Simulation summary

hexagonal CaYRh4Sn2 in P-6m2
functional: PET-OMat-S (machine-learned potential)
formation energy per atom: -0.61 eV/atom

monoclinic ScInTe3 in Cc, Lu replacing Sc, 1 in 6
functional: r²SCAN
remark: doubtful: it includes the strain energy of another functional's geometry
substitutional energy: -0.27 eV